- rhombohedral Al1 Hf1 In1 Mg1 O6 [R3, no. 146]: r2SCAN+rVV10 (remark: doubtful) directional harmonic mean hole mass ⟨1/m_h*⟩⁻¹ 3.044 m_0
- trigonal Cu7 Ti5 [P-3m1, no. 164]: PBEsol mass density 6.975 g cm⁻³, mean distance to the closest neighbouring atom 2.499 Å, a 4.837 Å, unit-cell edge length c 8.039 Å, average distance from the Cu site to the atoms in its nearest-neighbour shell 2.630 Å
- monoclinic Ag5 K7 O16 Sb4 [P2, no. 3]: r2SCAN theoretical lowest direct bandgap 1.817 eV
- triclinic Mg3 S5 Se1 Zn3 [P1, no. 1]: HSE06 theoretical bandgap 3.76 eV
- cubic SrTiO3 [Pm-3m, no. 221], shear strain of +3% between the [001] and [110] directions: SOGGA11-X theoretical bandgap 5.40 eV; vs expt.: unstrained SrTiO3 (Pm-3m): band gap = 3.2 eV (298 K)
- cubic O1 Pb1 [Fm-3m, no. 225]: LDA Hill shear modulus 41.54 GPa, aggregate Young's modulus Y (VRH) 110.7 GPa, elastic modulus C11 201.3 GPa, elastic modulus C12 64.66 GPa, elastic modulus C44 29.43 GPa, isotropic Poisson ratio (VRH) 0.333
- orthorhombic Cr5 Ta3 [Cmmm, no. 65]: HSE06 theoretical bandgap 0.00 eV
- orthorhombic Mn1 Pd5 [Cmmm, no. 65]: r2SCAN total magnetic moment per atom 0.94 Bohr magnetons per atom
- monoclinic Ag1 Ba2 Fe2 N3 [Cc, no. 9]: HSE06 theoretical bandgap 1.57 eV
- trigonal Co1 Cu2 [P-3m1, no. 164], -1.5% (0001) biaxial strain: PBEsol ε_⊥ (normal to the (0001) plane) 0.982 %
- scheelite-type PbWO4 [I41/a, no. 88], uniaxial strain ∥ [001]: +0.5%: HSE06 a 5.495 Å, unit-cell edge length c 12.17 Å, mass density 8.223 g cm⁻³, mean distance to the closest neighbouring atom 1.928 Å, minimum first-shell distance around O 1.786 Å, longest center-to-vertex distance in the O coordination polyhedron 1.786 Å; vs expt.: unstrained PbWO4 (scheelite, I41/a): density = 8.3 g/cm³ (single crystal); unstrained PbWO4 (tetragonal, I41/a): a = 5.44, c = 12.01 Å
- hexagonal Al1 N1 Ti2 [P63/mmc, no. 194], uniaxial strain ∥ [0001]: +1.6%: PBEsol+DMFT long-time d-shell moment in the paramagnet (maximum over sites) 0.093 μB, maximum instantaneous local moment of a d shell 1.553 μB, quasiparticle mass enhancement 1.167
- tetragonal Co2 Ni1 W1 [P4/mmm, no. 123], uniaxial strain ∥ [001]: +1.2%: r2SCAN+rVV10 (remark: doubtful: the average over energy may be far from the value at the Fermi level itself, and can even change the other way) near-Fermi-level density of states (DOS, window half-width ≈ 0.2 eV) 0.521 states/eV per atom
- ZnSiPBi [Cc]: MACE-MPA-0 (machine-learned potential) (remark: without LO-TO splitting) highest Γ-point phonon frequency 412 1/cm
- tetragonal Al1 Hg1 Y2 [P4/mmm, no. 123]: r2SCAN Θ_D (elastic) 259.3 K
- Cs2SiH6 [Fm-3m], +2% uniaxial strain along [001], other dimensions held: PBEsol theoretical lowest direct bandgap 2.677 eV